## 4H-CSi, Al dopant on a C site (Al(C)), 4H polytype, hexagonal (h) C site, charge +3, 2 unpaired electrons, Al relaxed off the site, like an interstitial beside a vacancy, no free-carrier scattering, 1e20 defects/cm³, averaged over directions
r2SCAN + T-matrix and Boltzmann transport results
remark: this method missed its lab check on dopants that give free carriers; the defect's scattering is probably a little low; leaves out scattering by the defect's spin or reorientation
lattice thermal conductivity κ_L at 300 K for a boundary mean free path of 20 nm: 21.2 W m-1 K-1
lattice thermal conductivity κ_L at 300 K for a boundary mean free path of 100 nm: 40.0 W m-1 K-1
lattice thermal conductivity κ_L at 300 K for a boundary mean free path of 1000 nm: 67.5 W m-1 K-1